- clean TiN(100), reaction [C2H4S2]H* + MoO2Cl2 → [C2H4S2]MoO2Cl* + HCl at a full inhibitor layer of 1,2-ethanedithiol (bound by ethanedithiol → C2H5S2* + ½ H2; 3.4 per nm²), 1.78 nm² supercell: r2SCAN+rVV10 (remark: an unconfirmed saddle; the reference layer relaxed to a lower form) q<sub>B</sub>(reacting S, TS) from Bader charge analysis -0.50 e, q<sub>B</sub>(reacting H, TS) from Bader charge analysis 0.35 e, q<sub>B</sub>(reacting Mo, TS) from Bader charge analysis 2.20 e, q<sub>B</sub>(reacting Cl, TS) from Bader charge analysis -0.48 e
- bare Ru(0001), reaction C2H5S* + H2 → C2H6S + H* at a full inhibitor layer of diethyl sulfide (bound by Et2S → C2H5S* + C2H5*; 2.5 per nm²), 1.57 nm² cell: r2SCAN+rVV10 (remark: the reference surface relaxed to a lower form) q<sub>B</sub>(reacting S, TS) from Bader charge analysis -0.26 e